First-principles data

Within LAK, In2PAs [P-4m2] is found to have an atomic volume of 28.2 A^3/atom. tetragonal Y₂Co₂In [No. 127] was studied in DFT (LDA) (remark: doubtful), where its near-Fermi-level density of states (DOS, window half-width ≈ 0.2 eV) equals 0.923 states/eV per atom, its near-EF spin polarization equals -6.14 % and its largest local spin magnetic moment μ_spin equals 0.153 μ_B.